[r2SCAN] K₄PtO₅ (#5) (remark: the crystal is unstable): reaction energy for O₂ evolution = -0.55 eV per molecule
[r2SCAN] Ba₄La₂Cu₄Ta₂O₁₇ (#123) (remark: the crystal is unstable): reaction energy for O₂ evolution = 0.84 eV per molecule
[r2SCAN+U] Ba₂AgWO₆ (#87) (remark: the crystal is unstable): reaction energy for O₂ evolution = -0.29 eV per molecule
[r2SCAN+U] Ba₂NiIrO₆ (#156) (remark: the crystal is unstable): reaction energy for O₂ evolution = 3.55 eV per molecule
[r2SCAN] SrLaCuTiO₆ (#13) (remark: the crystal is unstable): reaction energy for O₂ evolution = 0.91 eV per molecule
[r2SCAN] Nd₂Ir₂O₇ pyrochlore, species: O2: reaction energy for O₂ evolution = 2.85 eV per molecule, first-step weight loss due to O₂ release = 4.5 %
[r2SCAN+U] WAs₂O₇ (#5) (remark: the crystal is unstable): reaction energy for O₂ evolution = 1.08 eV per molecule
[r2SCAN+U] Ba₂NiNbO₆ (#194) (remark: the crystal is unstable): reaction energy for O₂ evolution = 1.73 eV per molecule
[r2SCAN] KAg₃O₄ (#223) (remark: the crystal is unstable): reaction energy for O₂ evolution = 0.03 eV per molecule